DFT results

compound & symmetry & system & method & result \\
\hline
MgP$_2$ & P4$_3$2$_1$2 & point defect $\mathrm{Se_{P}}$, 8b position, fractional coordinates 0.02, 0.02, 0.63 & r2SCAN with HSE06 band edges & number of unpaired electrons (q = +1) 0.00; number of unpaired electrons (q = 0) 1; number of unpaired electrons (q = -1) 0.00 \\
As$_2$FeInO$_8$(110) surface & I-4m2 & top layer 2 O, then InAs, from the bulk band edges & HSE06 & valence band maximum below the vacuum level 9.2 eV \\